Calculations on MoBr4 in C2/m with DFT-LDA (remark: doubtful: the moment doesn't fit the electron count, so bands are partly filled on this k-mesh) yield a maximum atom-resolved spin moment of 0.148 Bohr magnetons.
With r²SCAN, we obtain for the (110) face of tetragonal Ru3GeSi2 in No. 123 (t_film = 4.2 Å) a N(E) within ~0.2 eV of E_F of 0.711 states/eV per atom.
With HSE12, we obtain for the (110) face of tetragonal MgZrAg in No. 129 (t_film = 11.6 Å) (remark: doubtful: it includes the strain energy of another functional's geometry) a surface energy γ of 1.46 J m-2.
With GGA-PBEsol, we obtain for a nitrogen substitutional on oxygen (site 3 of 3) in monoclinic Sr2Ir3O8 in No. 12 (1/16 substitution) a substitution energy E_sub of 2.55 eV.
Calculations on orthorhombic V6Cr2Mo3In in No. 71 with SevenNet-l3i5 (machine-learned potential) yield an isotropic shear modulus μ (Hill approximation) of 44.50 GPa, a Hill Young's modulus E_H of 125.3 GPa, a highest zone-center phonon frequency of the computed cell of 289.7 1/cm, an alloy formation enthalpy from the Immm parent compounds V6Cr5In and V6Mo5In of -21.09 meV per atom, a ν_VRH of 0.408 and a polycrystalline longitudinal elastic wave velocity v_l of 6.055 km s⁻¹.
Calculations on the (10-10) face of hexagonal Ti5Co in No. 194 (t_film = 14.1 Å) with GGA-PBEsol yield a calculated E_g of 0.00 eV.
With BLYP, we obtain for a neutral yttrium antisite on the tin site (site 2 of 2) in tetragonal Y8Sn5Bi in No. 82 (28-atom supercell, referenced to the pure elements) (remark: doubtful: it includes the strain energy of another functional's geometry) a formation enthalpy of 3.66 eV.
Calculations on Se substituting for P in Mo3P in I-42m (12.5% Se) with HSE yield a N(E) within ~0.4 eV of E_F of 0.547 states/eV per atom.